According to r2SCAN+rVV10, Ru1 Sb4 Y3 (R-3m) has a calculated E<sub>gap</sub> of 0.0 eV.

According to r²SCAN, Ba1 Hf2 N4 Sr1 (R-3m) has a calculated E<sub>gap</sub> of 0.1 eV.

At the HSE06 with spin-orbit coupling level, Al1 As3 In2 (Cmc2<sub>1</sub>) shows a calculated E<sub>gap</sub> of 1.1 eV.

According to r²SCAN, Rh2O3(II)-type Ga<sub>2</sub>O<sub>3</sub> has a calculated E<sub>gap</sub> of 3.2 eV. As measured, Ga2O3 (C2/m) has a band gap of 4.9 eV (bulk).

According to r2SCAN+rVV10, Br1 F2 In1 (Cmcm) has a calculated E<sub>gap</sub> of 1.8 eV.

At the r²SCAN level, Ba3 O12 Ta4 (P4/mmm) shows a calculated E<sub>gap</sub> of 0.0 eV.

According to r²SCAN, Li3O (P4/nmm) has a calculated E<sub>gap</sub> of 0.0 eV.

According to HSE, MgSc2ZrO6 (R3) has a calculated E<sub>gap</sub> of 6.2 eV.

At the HSE level, Na2Cd3S6 (P-4m2) shows a calculated E<sub>gap</sub> of 1.0 eV.

According to r²SCAN, Fe3CoSb4 (P-3m1) has a calculated E<sub>gap</sub> of 0.0 eV.

At the HSE level, Be1 Ca1 Mn1 P2 (P2<sub>1</sub>/m) shows a calculated E<sub>gap</sub> of 1.1 eV.

According to HSE, As2 Cd1 I2 Zn3 (C2) has a calculated E<sub>gap</sub> of 1.9 eV.